DFT results

crystal, space group, case, method, gold quadrupole splitting Δ [mm/s]
Au1 In1 Pd1 Sc1, "F-43m, No. 216", 197Au Mössbauer spectroscopy, DFT (r2SCAN), 0.00
As1 Au1 F6, "F-43m, No. 216", 197Au Mössbauer spectroscopy, DFT (r2SCAN), 0.00
Al1 Au1 Nb6, "Pm-3, No. 200", 197Au Mössbauer spectroscopy, DFT (r2SCAN), 0.00
Au1 Cu4 Sc1, "F-43m, No. 216", 197Au Mössbauer spectroscopy, DFT (r2SCAN), 0.00
Au1 In1 Y1 Zn1, "F-43m, No. 216", 197Au Mössbauer spectroscopy, DFT (r2SCAN), 0.00
CaLaAu2, Fm-3m, 197Au Mössbauer spectrum, DFT (r2SCAN), 0.00
Au1 Ni4 Tb1, "F-43m, No. 216", 197Au Mössbauer spectroscopy, DFT (r2SCAN), 0.00
Au1 Cu4 Ho1, "F-43m, No. 216", 197Au Mössbauer spectroscopy, DFT (r2SCAN), 0.00